Within rev-vdW-DF2, an atomic N adlayer on Si-terminated hexagonal MoSi2(10-11) (surface cell area 1.07 nm²) (remark: the surface itself rearranges) is found to have an electron work function at a surface coverage of 14.1 nm⁻² of 5.29 eV and a mean Bader charge per adsorbate at 14.1 per nm² of -2.11 e.
Within optB88-vdW//r²SCAN+rVV10, HfCl4 adsorbed on a full inhibitor layer of acetylacetone (enol) (bound by Hacac → C5H7O2* + ½ H2; 2.5 per nm²) on Ru(0001) (clean surface) (1.57 nm² supercell) (remark: not checked against measurements) is found to have a molecular E_ads, negative for exothermic adsorption of -1.26 eV.
An O atom (bonded to 1 In and 3 Zn; 3.07 Å from the defect) at interstitial H (charge -1; as H on metal; nearest metals Zn at 1.6 Å, Zn at 1.7 Å, Ga at 3.1 Å, In at 3.3 Å and In at 3.3 Å) in amorphous multicomponent oxide with In, Ga and Zn cations in a mole ratio of 3:1:2 was studied in r²SCAN (remark: not checked against measurements; a learned potential made the glass; usually not the lowest form at this charge; without the cell's charged background, about 0.2 eV higher per unit of positive charge; with the core hole its sign may differ), where its O 1s BE shift (initial state only) vs. mean O BE of the defect-free film equals 0.24 eV and its O 1s BE shift (initial state only, same atom, defective minus pristine) equals -0.07 eV.
Within r²SCAN+rVV10, the reaction [C2F3O2]* + HfCl4 → Cl* + [C2F3O2]HfCl3* at a full inhibitor layer of CF3COOH (bound by CF3COOH → C2O2F3* + ½ H2; 6.1 per nm²) on Cu(111) (clean surface) (1.48 nm² supercell) (remark: not checked against measurements; the top may be a constrained point on the way into the layer) is found to have a transition-state energy relative to the separated reactants of 1.17 eV.
Ti(NH3)Cp2 adsorbed on N/Ti-terminated TiN(100) was studied in RPBE//rev-vdW-DF2 (remark: the same calculation in rev-vdW-DF2 missed its lab check), where its ΔE_form (ref. Ti(s), CH4(g), NH3(g), H2(g)) equals 12.70 eV.
Within LAK ΔSCF on r²SCAN geometries, a Ga atom (neighbours O at 1.78, 1.84 and 1.85 Å; H at 1.67 Å; nearest metal Ga at 2.76 Å; 1.67 Å from the defect) at an O vacancy holding one H (charge +1; as H on metal; the missing O was bonded to 3 Ga; nearest metals Ga at 1.7 Å, Ga at 2.0 Å, Ga at 2.7 Å, Zn at 3.2 Å and Zn at 3.2 Å) in amorphous ternary oxide containing gallium and zinc in a mole ratio of 1 to 1 (remark: not checked against measurements; a learned potential made the glass; without the cell's charged background, about 0.2 eV higher per unit of positive charge) is found to have a XPS chemical shift ΔEb of the Ga 2p level relative to its mean in the defect-free film of 0.48 eV.
Within binary-encounter-Bethe (BEB) theory on Hartree-Fock orbitals with an ωB97M-V threshold, gaseous SnCl2(NH2)2 (name: diamidodichlorotin) (remark: not checked against measurements) is found to have a σ_ion (total, electron impact, 12 eV) of 0.200 Å², a σ_ion (total, electron impact, 15 eV) of 1.62 Å², a σ_ion (total, electron impact, 20 eV) of 4.92 Å², a σ_ion (total, electron impact, 30 eV) of 9.54 Å², a σ_ion (total, electron impact, 50 eV) of 13.4 Å² and a σ_ion (total, electron impact, 70 eV) of 14.1 Å².
N migration by the interstitial mechanism in Ta [Im-3m] (path: the lowest for long-range travel) was studied in RPBE (remark: the same calculation in PBEsol missed its lab check), where its migration volume ΔVm = ∂Em/∂P equals 2.9 Å3, its strain derivative of the migration barrier for biaxial strain in the (110) plane (tensile positive), minimum over orientations equals -45 meV/%, its strain derivative of the migration barrier for biaxial strain in the (110) plane (tensile positive), maximum over orientations equals -9 meV/%, its smallest signed change in migration barrier per unit tensile strain over all orientations, uniaxial stress along [100] equals -25 meV/% and its (∂Em/∂ε)_max over orientations, uniaxial stress along [100], tension positive equals 25 meV/%.
Within transition-state theory on r²SCAN+rVV10, the reaction Ti(NMe2)4 → Ti(NMe2)3* + NMe2* (Ti(NMe2)4 = tetrakis(dimethylamido)titanium) on W(110) (clean surface) (A = 1.13 nm², P = 10 Pa) (remark: this method missed its lab check on sticking probabilities; with estimated vibrations) is found to have a lg(A/s⁻¹) for the forward reaction of the adsorbed reactant, T = 250 °C of 13.3 and a lg(k/s⁻¹) for the reaction starting from the adsorbed state, 250 °C of 7.8.
Within ωB97M-V/SMD//B3LYP-D4 with no outer waters, the aqueous-phase ligand substitution [Zn(H2O)6]²⁺ + CO3²⁻ → [Zn(HCO3)(OH)(H2O)3] + 2 H2O (ligand, in any protonation state: carbonate) (remark: this method missed its lab check; the method's mean absolute error on like measurements is 8.1 log units) is found to have a common logarithm of the equilibrium binding constant at 25 °C of 15.1 and a ΔG°_rxn(25 °C) of -86.1 kJ/mol.
Within PBE0-D3(BJ)//ωB97X-D3(BJ), gaseous NbFCl⁻ (triplet, anion of: chlorofluoroniobium) (remark: a ground state's spin is unsure) is found to have an electronic energy of the quintet relative to the triplet of -0.05 eV.
Within ωB97M-V//ωB97X-D3(BJ), gaseous SeOCl2 (name: dichlorooxoselenium) is found to have an O 2p contribution to the orbital from which the electron is removed in vertical ionisation of 58 %, a Cl 3p contribution to the orbital from which the electron is removed in vertical ionisation of 26 %, a Se 4p contribution to the orbital from which the electron is removed in vertical ionisation of 7 %, a Se 4s contribution to the orbital from which the electron is removed in vertical ionisation of 6 % and an RMS radius of the orbital vacated by vertical ionization of 1.8 Å.
Within r²SCAN, a F–Na defect pair (F_O–Na_Zn) in B4 ZnO (defect charge of 0) is found to have an avg. Bader charge (3 Zn sites, 2.6 Å from defect center) of 1.28 e, a Bader charge of one O atom 2.7 Å from the defect center of -1.29 e, an avg. Bader charge (2 O sites, 2.8 Å from defect center) of -1.29 e, a Bader charge of one O atom 3.0 Å from the defect center of -1.27 e, an avg. Bader charge (2 O sites, 3.3 Å from defect center) of -1.27 e and a Bader charge of one Zn atom 3.4 Å from the defect center of 1.27 e.
the gas-phase oxidative addition Ir(CH2CHCH2)(CO)2 + H2 → IrH2(CH2CHCH2)(CO)2 was studied in PW6B95-D3(BJ)//ωB97X-D3(BJ) (remark: the same calculation in ωB97M-V missed its lab check on transition metals' reaction enthalpies), where its H(products) − H(reactants) at 298 K equals -20.4 kJ/mol.
Within optB88-vdW//rev-vdW-DF2, the reaction RuCl(CO)2* → Ru(CO)2* + Cl* on Ru/Si-terminated CsCl-type RuSi(110) (remark: this method puts whole depositions too far uphill) is found to have a ΔE_rxn (species adsorbed separately) of 0.33 eV.
Within LDA, polar orthorhombic HfO2 (space group 29) with cation-site Al at 12.5% and compensating O vacancies on 3.12% of the O sublattice (coherently strained (001) film, 0% biaxial, disorder represented by one Hf28Al4O62 quasirandom cell, single ferroelectric domain, 1-axis long, 3-axis parallel to the fluorite-referenced polarization) (remark: not checked against measurements; a more distorted form of the stress-free polar phase is lower) is found to have an effective piezoelectric coefficient d33,f of a clamped film along the film normal of -5.47 pm/V.